Crystal & Symmetry & Method & Calculated ΔE (lowest direct gap − fundamental gap, free-standing 1L) [eV] & IP of the freestanding monolayer [eV] & Vacuum level offset ΔE_vac between the two sides of an isolated layer [eV] & Calculated band gap shift of the free-standing single layer relative to the bulk [eV] & Areal magnetization of an isolated monolayer [μB per nm²] \\
\hline
Sc2CBr2 & R-3m, rhombohedral & optB86b-vdW & 0.44 & 5.70 & 0.00 & 0.04 & 0 \\
Ag2ZrBr6 & R-3, rhombohedral & r2SCAN+rVV10 & 0.12 & 6.62 & 0.00 & -0.03 & 0 \\
alpha-MgCl2 & R-3m, rhombohedral & r2SCAN+rVV10 & 0.00 & 8.64 & 0.00 & 0.67 & 0 \\
TaS2Br2 & P-1, triclinic & r2SCAN+rVV10 & 0.02 & 5.64 & 0.00 & 0.21 & 0 \\
Hf2N2IBr & P21/m, monoclinic & r2SCAN+D4 & 0.73 & 5.80 & 0.00 & 0.04 & 0 \\
GdOI & Pmmn, orthorhombic & r2SCAN+rVV10 & 0.13 & 6.58 & 0.00 & 0.01 & 0 \\
α-HfNI & - & rev-vdW-DF2 & 0.00 & 5.92 & 0.00 & 0.10 & 0 \\
Mo2O5Cl2 & P-1, triclinic & r2SCAN+D4 & 0.18 & 8.57 & 0.00 & 0.03 & 0 \\